excess carbon atom in a-Ti35Si22N43, averaged over structural models / r2SCAN (remark: not checked against measurements; a most stable site has a host atom moved to another place, and a lower one may have been missed; a site's energy may be too low, if the glass itself settled; a cell of the glass isn't fully settled; the settled glass's own saddles weren't calculated, which makes the barrier unsure; a learned potential made the glass) / zero-point correction to the activation energy of diffusion -0.03 eV
an extra C atom in amorphous W36Si14N50, mean over cells / r2SCAN (remark: not checked against measurements; a cell of the glass isn't fully settled; the settled glass's own saddles weren't calculated, which makes the barrier unsure; a most stable site has a host atom moved to another place, and a lower one may have been missed; the glass itself settled at a site, which makes this unsure; the glass itself settled at a saddle, which makes this unsure; leaves out a cell with no converged saddle; a learned potential made the glass) / zero-point correction to the activation energy of diffusion -0.02 eV